1. product complex (PC) for the ligand exchange MoOCl4(g) + Ga(CH3)3(g) → MoO(CH3)Cl3(g) + Ga(CH3)2Cl(g), spin-zero state: ωB97X-D3(BJ) Ga-Cl bond distance (bond that forms during the reaction) 2.32 Å, gallium-chlorine bond order from Mayer analysis for the bond that the reaction forms 0.57